Within LDA, XeF2 (No. 225) (remark: doubtful: a missing or small moment may come from starting with too little spin, or none) is found to have a density of states within about 0.2 eV of the Fermi level of 2.160 states/eV per atom and a mean Fermi velocity of 1.615 10⁵ m/s.